First-principles data

1. Ta₄PBr (space group P4mm): DFT-LDA (remark: doubtful: it includes the strain energy of another functional's geometry) formation energy from the elements -0.32 eV/atom
2. ordered Zr₀.₇₅Ti₀.₂₅O₂ (space group Amm2): r²SCAN formation energy from the elements -3.61 eV/atom
3. MoSeTe (space group P-6m2): SevenNet-l3i5 (machine-learned potential) (remark: doubtful: it includes the strain energy of another functional's geometry) formation energy from the elements -0.44 eV/atom
4. ordered W₀.₂₅Mo₀.₇₅S₂ (space group Pm): PBE+D3(BJ) formation energy from the elements -0.82 eV/atom
5. HfRbCsI₆ (space group F-43m): GGA-PBEsol formation energy from the elements -1.45 eV/atom
6. BiGeSbTe4 (space group I-4m2): GGA-PBEsol formation energy from the elements -0.02 eV/atom
7. ordered Ga₀.₅Al₀.₅As₀.₅Sb₀.₅ (space group I2₁2₁2₁): PET-OMAD-S (machine-learned potential) formation energy from the elements -0.23 eV/atom
8. NbReS2Se2 (space group P3m1): GGA-PBE (remark: doubtful: it includes the strain energy of another functional's geometry) formation energy from the elements -0.59 eV/atom